First-principles data

Hf(NH2)Cp2Cl2 adsorbed on Hf/N-terminated HfN(100)
functional: RPBE//rev-vdW-DF2
remark: the same calculation in rev-vdW-DF2 missed its lab check; an adsorbate's ring lies on the surface, and has nearly left its metal
formation energy (reference states: Hf(s), CH4(g), HCl(g), NH3(g), H2(g)): 7.37 eV

Y/Ta-codoped Hf0.5Zr0.5O2 in the antipolar Pbca phase, 6.25 cation% Y and 6.25 cation% Ta, in-plane lattice fixed to the polar phase's (001) plane at +2% biaxial strain, most stable orientation of this phase, one Hf14Zr14Y2Ta2O64 special quasirandom structure
functional: r2SCAN+rVV10
ECN of Y: 6.8
mean interatomic distance from Y to its bonded neighbors: 2.280 Å
ECN of Hf: 6.8
mean interatomic distance from Hf to its bonded neighbors: 2.149 Å
ECN of Zr: 6.8
mean interatomic distance from Zr to its bonded neighbors: 2.162 Å

polar orthorhombic HfO2 (space group Pca21, no. 29), silicon replacing hafnium complexed with scandium replacing hafnium, C1-symmetric defect with net charge -2
functional: HSE06 at r2SCAN's lattice
average Si–O bond length over 3 bonds to the defect Si: 1.681 Å

clean Mo(110) surface, band of the symmetric Ru-C stretch of CH bonded to two C and Ru (mixed with the symmetric Mo-Ru stretch of Ru bonded to five C and four Mo; one mode per cell) at the reacting site after the step RuCp2 → Ru(C5H5)* + C5H5*, cell covering 1.1 square nanometres
functional: rev-vdW-DF2
remark: the product may have lower forms
average length of the bonds undergoing the stretching vibration: 2.315 Å

Si28B6P4O75 glass (a borophosphosilicate with Si, B and P in the atomic proportions 14:3:2), one HF molecule, at one cell's bottleneck, in a ring of 7 Si, 1 B, 3 P and 11 O atoms, centred 2.33 Å from the nearest atom of the undisturbed glass, closest contact H to O 1.65 Å
functional: transition-state theory on r2SCAN+rVV10
remark: not checked against measurements; the glass is a bond-switching model; for the intact gas, which may also react with the glass; uncertain by an order of magnitude or more; a real film may be far more permeable
log₁₀[P/(mol m⁻¹ s⁻¹ Pa⁻¹)] (that cell, dilute gas, 200 °C): -13.2
log₁₀[P/(mol m⁻¹ s⁻¹ Pa⁻¹)] (that cell, dilute gas, 400 °C): -13.7
log₁₀[P/(mol m⁻¹ s⁻¹ Pa⁻¹)] (that cell, dilute gas, 900 °C): -14.0

O2Zr (space group Pca21, no. 29), lithium replacing zirconium
functional: r2SCAN with HSE06 band edges
highest stable charge q: 2 e

hydroxylated α-cristobalite SiO2(101) (single silanols, 4.9 OH/nm²), band of the O-H stretch of weakly hydrogen-bonded OH bonded to Si (the higher in wavenumber of 2 such; 3 modes per cell) at the reacting site before the step O-H* + HfCl4 → O-HfCl3* + HCl, cell covering 1.6 square nanometres
functional: r2SCAN+rVV10
remark: such values missed their lab check in r2SCAN+rVV10; rough for a hydrogen-bonded group
anharmonic frequency (Morse estimate): 3582 cm⁻¹

a shorted capacitor of wurtzite AlN (0001) between Pt(111) electrodes, 8 cation planes thick, fcc Pt strained to fit the film, single domain, with 1/3 F added for each outermost cation at its top interface, polarized toward the top interface
functional: LDA on r2SCAN+rVV10 geometries
remark: the same calculation in HSE06 missed its lab check; an electrode reconstructed
Φ_n (P pointing away from the interface): 3.06 eV
E_C − E_F at the interface that the polarisation points towards: 2.50 eV
hole Schottky barrier height with polarization pointing away from the interface: 1.25 eV
Schottky barrier for holes Φ_Bp (P toward the contact): 1.80 eV

amorphous ternary oxide containing indium and zinc in a mole ratio of 1 to 3, Zn atom (bonded to 4 O; 3.12 Å from the defect) at interstitial H (charge -1; as a hydroxyl; nearest metals Zn at 2.5 Å, Zn at 2.6 Å, Zn at 2.7 Å, Zn at 2.7 Å and In at 2.9 Å)
functional: r2SCAN
remark: not checked against measurements; a learned potential made the glass; it may ionize in a larger cell; metals trap two of the electrons, and in HSE06 such forms are almost never as stable as charge +1; includes a lasting rearrangement of the glass; without the cell's charged background, about 0.2 eV higher per unit of positive charge; with the core hole its sign may differ
initial-state Zn 1s core-level binding energy shift relative to the Zn average in the defect-free film: -0.28 eV
initial-state chemical shift of the Zn 1s XPS binding energy from the same atom's defect-free value: 0.05 eV

conversion of H2O2 and Zn(OH)(SH)(H2O)2 to H2O and Zn(OH)(OSH)(H2O)2 in an aqueous medium, undissociated species, c = 1 mol/L, pure H2O as implicit solvent only
functional: LC-ωPBE-D3(BJ)/SMD//B3LYP-D4
remark: checked against only a few measurements
ΔG_rxn at 25 °C: -152.7 kJ/mol

In-substituted ZnO in the zinc blende structure, 8.33% of cation sites, charge-balanced by empty cation sites (4.17% of cation sites), fully relaxed, single Zn42In4O48 SQS
functional: r2SCAN
remark: not checked against measurements
energy difference from the wurtzite phase, E − E_wurtzite: 15.4 meV per formula unit

gas-phase ligand exchange Nb((CH3)3CN)(N(CH3)2)3 + BCl3 → Nb((CH3)3CN)(N(CH3)2)2Cl + BCl2N(CH3)2
functional: r2SCAN-D4//ωB97X-D3(BJ)
remark: not checked against measurements
enthalpy of the singlet transition state for step 2 of 2 relative to the separated reactants at 298 K: -139.8 kJ/mol

the reaction Al(hfac)I2* → Al(hfac)I* + I* on Al/Cu-terminated η2-CuAl(001) (axes b < c < a), hfac: hexafluoroacetylacetonate
functional: harmonic transition-state theory on rev-vdW-DF2
remark: this method missed its lab check on barriers
log10 of the forward rate constant in s⁻¹ at 200 °C: 12.0
log10 of the forward rate constant in s⁻¹ at 300 °C: 12.1
log10 of the forward rate constant in s⁻¹ at 400 °C: 12.1
log₁₀(k_−1/s⁻¹), reverse step, per site with θ = 1 for each reacting adsorbate, T = 300 °C: 4.6
log10 of the reaction probability per gas-surface collision at 300 °C: 0.0

reaction Rh(MeCp)(chd)* → Rh(cyclo[CH2CHCHCHCHCH])(MeCp)* + H* on Rh(111) precovered with 1.3 (MeCp) per nm², 1.57 nm² cell, chd: 1,3-cyclohexadiene
functional: RPBE//rev-vdW-DF2
remark: the reactant is unbound in this method, so this means little
activation energy (E_a) relative to the adsorbed reactant state: 0.73 eV

amorphous ternary oxide containing indium and gallium in a mole ratio of 1 to 5, O atom (bonded to 3 Ga; 3.24 Å from the defect) at an O vacancy with two H 4.0 and 5.8 Å away (charge +2; as one H on metal and a hydroxyl; the missing O was bonded to 3 Ga; the metals nearest to the vacant site are Ga at 2.1 Å, Ga at 2.2 Å, Ga at 2.6 Å, Ga at 2.8 Å and Ga at 3.0 Å)
functional: r2SCAN
remark: such values missed their lab check; a learned potential made the glass; includes a lasting rearrangement of the glass
NQCC C_Q for ¹⁷O: 5.16 MHz
EFG asymmetry parameter η: 0.12

hydroxyl-terminated bixbyite In2O3(111) with 3.4 bridging OH groups per square nanometer, surface O atom (bonded to 2 In, and to Hf of the adsorbate; 0.8 Å below the adsorbate-free surface's top heavy atom) beside reacted HfCl4 (split into Cl3Hf (on In and O) and Cl (on In)), adsorption density 0.56 nm⁻²
functional: r2SCAN+rVV10
remark: other products may be lower
shortest O–In bond length: 2.20 Å
longest O–In bond length: 2.23 Å
substrate–adsorbate bond distance d(O–Hf): 2.06 Å